Compound & Space group & Case & Method & Result \\
\hline
TiV$_{2}$NbO$_{8}$ & Cmm2, no. 35 & -2% uniaxial strain parallel to [001] & PBEsol & volume 10.3 Å^3/atom \\
LaSi6 & Cmcm & - & PBE & calculated VBM–CBM gap 0.00 eV \\
NaNbSe$_{2}$ & P6$_{3}$/mmc, no. 194 & (0001) plane strained biaxially by +2.4% & PBE & calculated lowest direct bandgap 1.084 eV \\
Ni$_{5}$Pd$_{3}$ & I4/mmm, no. 139 & (001) plane strained biaxially by +0.5% & MEAM (force field) & elastic strain energy 0.388 meV/atom; half-trace of the in-plane stress tensor (compression negative) 0.974 GPa \\